According to r2SCAN+rVV10, octafluorocyclobutane adsorbed on Si(100)-(2×1), with one NH2 and one H on each dimer, and every NH2 on the same side of the row (coverage 0.85 per nm², intact) has a shortest adsorbate-surface F(ads)···H(surf) contact (non-bonded) of 2.37 Å.

At the r2SCAN+rVV10 level, SF6 on the GaN(0001) surface with 3/4 ML NH2 and 1/4 ML NH3 on the top Ga atoms (coverage 0.95 per nm², intact) (remark: the slab has an unscreened polarization field) shows a shortest adsorbate-surface F(ads)···H(surf) contact (non-bonded) of 2.67 Å and a largest S-F bond length change upon adsorption of 0.007 Å.